{"compound": "Ag₁₁Sb₅Si₆Te₂₂", "space_group": "C2", "method": "r2SCAN+rVV10", "computed VBM–CBM gap [eV]": 0.27}
{"compound": "CsCuMg₂Te₃", "space_group": "Ama2", "method": "HSE06 hybrid DFT", "computed VBM–CBM gap [eV]": 1.70}
{"compound": "LiCaN", "space_group": "Pnma", "method": "HSE06+D3", "computed VBM–CBM gap [eV]": 2.65}
{"compound": "Li₆CaBr₈", "space_group": "Fm3̄m", "method": "r2SCAN meta-GGA", "computed VBM–CBM gap [eV]": 5.63}
{"compound": "Na3(SH)(SeH)2", "space_group": "Cm", "method": "HSE06 hybrid DFT", "computed VBM–CBM gap [eV]": 3.83}
{"compound": "Hg₃WF₆", "space_group": "P3̄1m", "method": "rev-vdW-DF2", "computed VBM–CBM gap [eV]": 0.00}
{"compound": "Cs₂Pb₂Si₄O₁₁", "space_group": "P1", "method": "r2SCAN meta-GGA", "computed VBM–CBM gap [eV]": 4.11}
{"compound": "SrCaSi", "space_group": "P6̄2m", "method": "HSE06 hybrid DFT", "computed VBM–CBM gap [eV]": 0.24}